First-principles data

formula  case  method  remark  result
low-density amorphous InGaZnO4 (4.75 g/cm³)  Zn atom (bonded to 3 O at 1.83 to 2.06 Å), melt-quench model no. 6, without defects  r2SCAN with semicore states  such values missed their lab check; a learned potential made the glass; the sign means little, as η is near 1  ⁶⁷Zn C_Q -45.0 MHz
amorphous In-Zn oxide (In:Zn = 1:5)  Zn atom (bonded to 4 O at 1.93 to 2.01 Å), defect-free, quenched sample 2  r²SCAN  such values missed their lab check; a learned potential made the glass; the sign means little, as η is near 1  ⁶⁷Zn C_Q -14.8 MHz; electric-field-gradient (EFG) asymmetry η 0.93
amorphous 1:1:4 indium-gallium-zinc oxide  Zn atom (bonded to 4 O at 1.94 to 2.07 Å), melt-quench model no. 1, without defects  LAK on r2SCAN geometries  such values missed their lab check; a learned potential made the glass  ⁶⁷Zn C_Q -21.4 MHz
Ga-Zn-O in the amorphous phase (Ga:Zn at. ratio 1:5)  Zn atom (bonded to 4 O; 3.92 Å from the defect) at an O vacancy holding one H (charge +1; as H on metal; the missing O was bonded to 1 Ga and 2 Zn; nearest metals Ga at 1.9 Å, Zn at 2.0 Å, Zn at 2.6 Å, Zn at 2.8 Å and Zn at 2.9 Å)  HSE06 on r2SCAN geometries  such values missed their lab check; a learned potential made the glass; includes a lasting rearrangement of the glass  ⁶⁷Zn C_Q -10.1 MHz
amorphous 5:1:6 indium-gallium-zinc oxide  Zn atom (bonded to 4 O; 2.78 Å from the defect) at interstitial H (charge +1; as a hydroxyl; nearest metals In at 2.5 Å, In at 2.7 Å, In at 2.7 Å, Zn at 2.8 Å and Zn at 3.0 Å)  HSE06 on r2SCAN geometries  such values missed their lab check; a learned potential made the glass  ⁶⁷Zn C_Q 24.3 MHz
amorphous Ga-Zn oxide (Ga:Zn = 1:2)  Zn atom (bonded to 4 O; 3.82 Å from the defect) at an O vacancy holding one H (charge +1; as H on metal; the missing O was bonded to 2 Ga and 1 Zn; nearest metals Ga at 1.8 Å, Zn at 1.9 Å, Zn at 2.5 Å, Ga at 3.2 Å and Zn at 3.6 Å)  r²SCAN  such values missed their lab check; a learned potential made the glass; includes a lasting rearrangement of the glass  ⁶⁷Zn C_Q -12.0 MHz; electric-field-gradient (EFG) asymmetry η 0.54
amorphous 2:1:1 indium-gallium-zinc oxide  Zn atom (bonded to 5 O; 3.55 Å from the defect) at interstitial H (charge -1; as H on metal; nearest metals In at 1.8 Å, Zn at 1.9 Å, Zn at 1.9 Å, Zn at 2.3 Å and Ga at 3.2 Å)  r²SCAN  such values missed their lab check; a learned potential made the glass; usually not the lowest form at this charge  ⁶⁷Zn C_Q -24.4 MHz; electric-field-gradient (EFG) asymmetry η 0.47
amorphous In-Ga-Zn oxide (In:Ga:Zn = 1:3:6)  Zn atom (bonded to 4 O; 3.65 Å from the defect) at interstitial H (charge +1; as a hydroxyl; nearest metals Zn at 2.4 Å, Zn at 2.5 Å, Zn at 2.7 Å, Ga at 2.9 Å and In at 2.9 Å)  HSE06 on r2SCAN geometries  such values missed their lab check; a learned potential made the glass  ⁶⁷Zn C_Q 20.5 MHz
amorphous 4:2:3 indium-gallium-zinc oxide  Zn atom (bonded to 4 O; to 5 O without the defect; 3.29 Å from the defect) at interstitial H (charge -1; as H on metal; nearest metals Zn at 1.7 Å, In at 2.0 Å, Zn at 2.4 Å, Ga at 3.2 Å and In at 3.2 Å)  LAK on r2SCAN geometries  such values missed their lab check; a learned potential made the glass; usually not the lowest form at this charge  ⁶⁷Zn C_Q -15.3 MHz
amorphous In-Ga-Zn oxide (In:Ga:Zn = 3:1:1)  Zn atom (bonded to 4 O at 1.92 to 2.03 Å), defect-free, quenched sample 3  LAK on r2SCAN geometries  such values missed their lab check; a learned potential made the glass; the sign means little, as η is near 1  ⁶⁷Zn C_Q -11.9 MHz
amorphous 1:3:2 indium-gallium-zinc oxide  Zn atom (bonded to 4 O at 1.94 to 2.02 Å), melt-quench model no. 4, without defects  HSE06 on r2SCAN geometries  such values missed their lab check; a learned potential made the glass; the sign means little, as η is near 1  ⁶⁷Zn C_Q -14.6 MHz
Ga-Zn-O in the amorphous phase (Ga:Zn at. ratio 2:1)  Zn atom (bonded to 4 O; 3.85 Å from the defect) at an O vacancy holding one H (charge -1; as H on metal; the missing O was bonded to 2 Ga and 2 Zn; nearest metals Ga at 1.1 Å, Ga at 1.7 Å, Zn at 2.5 Å, Ga at 3.2 Å and Zn at 3.4 Å)  LAK on r2SCAN geometries  such values missed their lab check; a learned potential made the glass; metals trap two of the electrons, and in HSE06 such forms are almost never as stable as charge +1; includes a lasting rearrangement of the glass  ⁶⁷Zn C_Q 38.3 MHz